| Compound | Case | Functional | Shortest Cr-C distance [Å] | Cr-N distance [Å] |
|---|---|---|---|---|
| gaseous Cr(CO)5(NH3)⁻ | doublet, in loosely held pieces, anion of: amminepentacarbonylchromium | ωB97X-D3(BJ) | 1.815 | 3.546 |